[rVV10] rhombohedral As2 S3 Sb2 Se3 (space group No. 160): electron band mass = 0.25 m0
[r²SCAN] tetragonal ordered Ga0.2Al0.8As (space group No. 119) (remark: doubtful): electron band mass = 0.33 m0